Calculated properties

| compound | space group | case | method | result |
|---|---|---|---|---|
| Ba3HN2O2P | Pnma | - | HSE | calculated E_g 3.53 eV |
| InNbSi | P4/nmm | - | r²SCAN | magnetic moment per atom 0.00 Bohr magnetons per atom |
| Li2NiSb2Zn | I-42d | - | r²SCAN | G 31 GPa; tensile modulus 80 GPa |
| AlAs9In8 | I-4m2 | - | r²SCAN+rVV10 | density 5.44 g/cm^3; formation energy ΔE_cp relative to the most competing phases 4 meV/atom; cohesive energy 3.29 eV atom⁻¹ |
| MgGa2GeP4 | I-4 | - | r²SCAN+rVV10 | G 44 GPa; tensile modulus 113 GPa |
| Al2C4MgSi2 | P2_1/c | - | the study of doping limits (r²SCAN, against HSE06's band edges) | VBM-referenced Fermi energy at the hole-doping limit 0.51 eV; upper limit of the Fermi level under n-type doping, measured down from the CBM 1.77 eV; doping limit (lesser of n-type and p-type) 0.51 eV |
| Ba2CoO6Sb | Amm2 | - | r²SCAN+U | K_0 125 GPa |
| Po3Zr | P2_1/m | - | r²SCAN+D4 | formation energy -0.57 eV atom⁻¹ |
| ordered Fe5Ga0.5Al2.5 | I422 | - | r²SCAN | elongation of the Wulff shape 1; flatness of the equilibrium crystal shape 1.03; ⟨γ⟩_Wulff 1.80 J m⁻²; E_f of a 5 nm nanoparticle 0.091 eV atom⁻¹; Wadell sphericity of the Wulff polyhedron 0.97 |
| Ag11Cu4SbTa4Te20 | P-4 | - | r²SCAN+rVV10 | volume 29.6 Å3/atom |
| As2O5 | C2/c | interstitial hydrogen atom | the study of a defect in DD-RSH-CAM (with r²SCAN+rVV10's lattice and size correction) | DD-RSH-CAM donor level of H_i below the conduction band minimum 0.55 eV; DD-RSH-CAM acceptor ionisation energy of the defect, measured from the valence band edge 5.42 eV; distance of the deepest charge transition level from the closer band edge, calculated with DD-RSH-CAM 0.55 eV; formation energy of interstitial H⁺ with the Fermi level at the valence band maximum (DD-RSH-CAM, H2 gas reference) -4.26 eV |
| Al11As27Mg8Sn8 | I-4 | - | r²SCAN+rVV10 | formation energy -0.45 eV atom⁻¹ |